compound	functional	shortest adsorbate-to-substrate C–Si bond distance [Å]	shortest adsorbate-to-substrate N–Si bond distance [Å]	r(C–C) within the adsorbate [Å]	longest intra-adsorbate C-N bond length [Å]
CH3CHNCH3 adsorbed on NiSi(111) exposing both Ni and Si atoms	rev-vdW-DF2	1.96	1.95	1.53	1.53